1. β-Ga2O3 [C2/m], Ir on Ga's site, charge 0, on the Ga site with 6 O at 1.94 to 2.07 Å, atom: O with 3 Ga at 1.88 to 2.06 Å and 1 Ir at 2.08 Å, 2.1 Å from the defect: r²SCAN net Bader charge on O in the ground state -1.21 e, Δq_Bader(O) relative to the pristine bulk 0.10 e